First-principles data

Formula  Case  Functional  Remark  Log10 of the uptake rate on Mo(110) over that on HfO2 (250 °C)  Log10 of the uptake rate on Mo(110) over that on HfO2 (400 °C)  Log10 of the uptake rate on Mo(110) over that on HfO2 (550 °C)
pristine Mo(110) compared to a-HfO₂ with a surface OH density of 6.7 per nm²  initial uptake of MoO2Cl2 after the inhibitor pyridine (100 Pa; a full layer wherever it stays), precursor at 10 Pa  transition-state theory on optB88-vdW//r²SCAN+rVV10 (no better than guessing on published processes)  r2SCAN+rVV10 missed its lab check on sticking probabilities; first steps on ideal surfaces, not a film's selectivity; one patch of a glass that a learned potential made; this approach missed its lab check on selectivity; uptake on Mo(110) is rough  -3.1  -3.5  -3.6